First-principles data

YScC3N6 in Cm, 1 + 1 superlattice by GGA-PBEsol => ΔHf -0.81 eV/atom
NbTaCo3Ag in R3m by r²SCAN+rVV10 (remark: doubtful: it includes the strain energy of another functional's geometry) => ΔHf 0.31 eV/atom
UCo2Ni2Sn in Imm2, 1 + 1 superlattice by GGA-PBEsol => ΔHf -0.19 eV/atom
Fr2ZnCdAs2 in P-6m2, periodic 1/1 multilayer by HSE06 hybrid DFT => ΔHf -0.41 eV/atom
TiCr2 in Fd-3m by PET-OMat-S (machine-learned potential) => ΔHf -0.11 eV/atom
ZnCoPd6 in P-6m2, 1 + 1 superlattice by SevenNet-l3i5 (machine-learned potential) => ΔHf -0.14 eV/atom
GeS2 (germanium disulfide) in P2_1/c by rev-vdW-DF2 => ΔHf -0.40 eV/atom; vs measured: GeS2 (phase not stated): formation enthalpy = -125.4 kJ/mol (298 K)
Zr3Ta3AlIr in R3, periodic 1/1 multilayer by BEEF-vdW => ΔHf -0.28 eV/atom
MnPtNi6 in P4/mmm, 1 + 1 superlattice by HSE06 hybrid DFT (remark: doubtful: it includes the strain energy of another functional's geometry) => ΔHf -0.17 eV/atom
MnFeNi4GaSi in P4/mmm, 3 + 3 superlattice by HSE06 hybrid DFT (remark: doubtful: it includes the strain energy of another functional's geometry) => ΔHf -0.40 eV/atom
NiAgIn4 in P4/nbm, periodic 1/1 multilayer by HSE06 hybrid DFT (remark: doubtful: it includes the strain energy of another functional's geometry) => ΔHf -0.10 eV/atom
Nb2Ir3Ru3 in P-3m1, periodic 2/2 multilayer by MACE-MPA-0 (machine-learned potential) => ΔHf -0.37 eV/atom